First-principles data

[rev-vdW-DF2//r2SCAN+rVV10] β-Si3N4(10-10) with a mixed termination of 4.5 NH2 nm⁻² and 4.5 NH nm⁻², etch step (*N)2SiF2 + HF(g) + H2O(g) → (*N)SiF3 + *NH + H2O(g) (HF breaking the Si-N back bond, with H2O as the proton's relay; once the site has reacted with 1 HF), supercell cross-section 1.32 nm² (remark: not checked against measurements; other bonds change too): reaction energy from separated reactants to separated products at the most favorable site found = -1.06 eV
[HSE06] tetragonal PbTiO3 (P4mm), Br on O's site, on the 1b site with 1 Ti neighbours at a mean 1.76 Å: nearest-neighbour Br–Ti distance, charge state +1 = 2.50 Å, displacement of Br from the lattice site in charge state +1 = 0.01 Å, nearest-neighbour Br–Ti distance, charge state 0 = 2.46 Å, displacement of Br from the lattice site in charge state 0 = 0.03 Å
[r2SCAN+rVV10] amorphous La2Si2O7, reaction La-O + H2 → La-H + H-O of one molecule with one La-O bond, at one 2.43 Å bond picked as typical, with the attacked La bonded to 8 O, and the leaving O to 1 Si and 2 La at angles of 108° and 157° to the bond (remark: barely checked against measurements; a learned potential made the glass; other bonds change too; probably about 0.2 eV too low, to judge by coupled cluster on molecules; the search is unsure in glasses with a metal; includes the molecule's move from another atom, where it may react more easily; the attacked bond doesn't fully break): E_TS − E(lowest state of the molecule beside the bond) = 1.50 eV
[PBEsol] rutile TiO2 with 2 Al for Ti and 1 Mo for Ti in 16 formula units, lowest arrangement found, stress-free, space group Cm, the ideal rutile cell's axes a ≤ b (remark: not checked against measurements; functionals disagree on whether it's polar; undoped rutile TiO2 comes out much too soft; includes local shifts around the defects): mean polar displacement Δ_Ti along a = 0.007 Å, polar displacement parallel to b averaged over titanium sites = 0.007 Å, avg. Ti polar shift ∥ c = 0.028 Å
[HSE06 on r2SCAN geometries] amorphous 1:2:1 indium-gallium-zinc oxide, O atom (bonded to 1 In and 3 Zn; 2.78 Å from the defect) at interstitial H (charge -1; as a hydroxyl; nearest metals Ga at 2.2 Å, Zn at 2.4 Å, Zn at 2.5 Å, Ga at 2.5 Å and Zn at 2.6 Å) (remark: such values missed their lab check; a learned potential made the glass; metals trap two of the electrons, and in HSE06 such forms are almost never as stable as charge +1; includes a lasting rearrangement of the glass): ¹⁷O quadrupole coupling constant (C_Q) = -1.92 MHz
[HSE06] 4H-SiC, Be replacing Si complexed with N replacing C, 4H polytype, charge 0, spin 1/2, on the hexagonal site of C and the hexagonal site of Si, about Cs symmetry, nucleus: C with 4 Si at 1.89 to 1.91 Å, 2.98 Å from the atom with the most spin, mean of 2 alike: principal ¹³C hyperfine coupling constant of smallest magnitude = 4.81 MHz, ¹³C hyperfine principal value A_2 (intermediate in magnitude) = 5.04 MHz, largest-magnitude principal value of the ¹³C hyperfine tensor = 23.8 MHz, core-polarization contribution to the ¹³C isotropic hyperfine coupling constant = -6.90 MHz
[r2SCAN-D4/SMD//B3LYP-D4] formation of H2SO4 and SiH(GeH3)2(OGeH3) from S(O)2(OH)(OOH) and SiH(GeH3)3 in aqueous solution, undissociated solutes at 1 mol L⁻¹ in pure water, no explicit solvent molecules (remark: checked against only a few measurements): Gibbs free energy of reaction at 25 °C = -412.4 kJ/mol
[r2SCAN+rVV10] a free-standing (101) film of 5 cation layers cut from non-polar orthorhombic (Pbcn) ZrO2, indexed on a 5.0 × 5.6 × 5.2 Å cell, bare (remark: not checked against measurements; the Pbcn crystal isn't quite a minimum; it may have no barrier to the lower form; only metastable): surface energy (mean of both faces) = 1.77 J/m2, excess energy over the most stable geometry identified for the same slab = 44 meV per cation, abs. face-to-face vacuum-level offset = 0.37 eV
[rev-vdW-DF2] bare θ-TaN(0001), ending in Ta, ordered monolayer of the carboxylic acid C19H38O2 (R-COOH → RCOO* + ½ H2, R = octadecyl), 5.38 molecules per nm², 2 per cell (remark: this kind of calculation missed its lab check; a carboxylate has bent over, and binds through its carbon too): adlayer thickness from the outermost atom of the uncoated surface to that of the adsorbates, disregarding hydrogen = 22.5 Å
[transition-state theory on r2SCAN+rVV10] a-SiO2 slab carrying 1.4 free OH per nm² of surface, etch step (*O)Si(OH)3 + H2O(g) → *OH + Si(OH)4(g) (H2O breaking the last Si-O back bond; once the site has reacted with 2 H2O), initial coordination shell of the reacting Si: 4 O at 1.62, 1.63, 1.63 and 1.64 Å, scissile bond 1.64 Å, supercell area 1.45 nm² (remark: this method missed its lab check on barriers; a higher saddle may lie on the way; one patch of a glass that a learned potential made; one site of one small amorphous model; the barrier may be largely the molecule's release from another site; the products lie above the transition state; the surface is metastable, as it has a lower form): log₁₀ of the barrier-crossing rate (s⁻¹ per free site) from the gas phase at 600 °C and 1 Torr = -2.2, log10(k/s⁻¹) for barrier crossing from the adsorbed state at 25 °C = -19.1, log10(k/s⁻¹) for barrier crossing from the adsorbed state at 250 °C = -5.2, log10(k/s⁻¹) for barrier crossing from the adsorbed state at 600 °C = 2.3
[PBEsol on HSE06 geometries] alpha-quartz GeO2 (P3121), F on O's site next to interstitial H, charge +1, spin 1/2, about C1 symmetry, nucleus: O with 2 Ge at 1.75 to 1.76 Å, 1.76 Å from the atom with the most spin (remark: this charge is never the stable one): isotropic ¹⁷O hyperfine constant A_iso = -40.3 MHz, anisotropic part b of the ¹⁷O hyperfine interaction (A∥ = a_iso + 2b) = -19.1 MHz, quadrupolar coupling constant χ of oxygen-17 = -6.49 MHz, integrated spin magnetization in the atom's Voronoi volume = 0.113 electrons
[r2SCAN] amorphous 5:1:6 indium-gallium-zinc oxide, O atom (neighbours Zn at 1.96 Å (which has 5 O), Zn at 1.98 Å (3 O), Zn at 1.99 Å (5 O), Zn at 2.30 Å (5 O), Zn at 2.44 Å (5 O); 3.79 Å from the defect) at an O vacancy holding one H (charge -1; as H on metal; the missing O was bonded to 2 In and 2 Zn; nearest metals Zn at 2.0 Å, In at 2.0 Å, Zn at 2.2 Å, In at 2.4 Å and Zn at 3.1 Å) (remark: not checked against measurements; a learned potential made the glass; it may ionize in a larger cell; metals trap two of the electrons, and in HSE06 such forms are almost never as stable as charge +1; without the cell's charged background, about 0.2 eV higher per unit of positive charge; with the core hole its sign may differ): initial-state oxygen 1s core-electron binding energy minus its mean value in the film without defects = -0.74 eV, defect-induced initial-state shift in the O 1s binding energy of the same atom = -0.67 eV
[r2SCAN+rVV10] surface-hydroxylated α-Al2O3(0001) with bridge-bonded OH at an areal density of 15.3 nm⁻², band of the rock of CH3 bonded to Al (mixed with the antisymmetric Al-O stretch of O bonded to three Al; bend of OH bonded to two Al; the highest in wavenumber of 3 such; one mode per cell) at the reacting site after the step O-SiMe3* + Al2Me6 → O-Al2Me5* + SiMe4 (earlier: SiMe3(NMe2) binds at O-H and loses NMe2 as HNMe2), supercell cross-section 1.4 nm² (remark: such values missed their lab check in r2SCAN+rVV10; the product may have lower forms): ω_harm = 823 cm⁻¹
[r2SCAN+rVV10] a bilayer of H-MoSTe (S-Mo-Te from the bottom) in AbA BaB stacking, sites lettered from the bottom, anions in capitals (remark: not checked against measurements; rough, as the gap is nearly or fully closed): Γ-point valence band edge referenced to the upper vacuum level = -3.436 eV, projected weight of the highest-energy valence band state on layer 1 from the bottom = 98 %, projected weight of the highest-energy valence band state on layer 2 from the bottom = 2 %, CBM at K vs. vacuum (top surface) = -3.441 eV, share of the CBM partial charge density in layer 1 from the bottom = 0.00 %, share of the CBM partial charge density in layer 2 from the bottom = 100 %
[RPBE at r2SCAN's lattice] wurtzite GaN, Ca replacing Ga complexed with a F interstitial defect, charge state -2, Cs symmetry (remark: further local modes may be missing): mean separation of the defect's fluorine atom from 2 neighbouring gallium atoms = 2.027 Å
[rev-vdW-DF2] clean Al(111) single-crystal surface, ordered monolayer of the thiol C6H5F9S (R-SH → RS* + ½ H2, R = 1H,1H,2H,2H-perfluorohexyl), areal density 2.42 nm⁻², 1-molecule supercell (remark: this kind of calculation missed its lab check; such changes were mostly too negative; a thicker slab binds a little more weakly): work function shift relative to the uncoated surface = -0.57 eV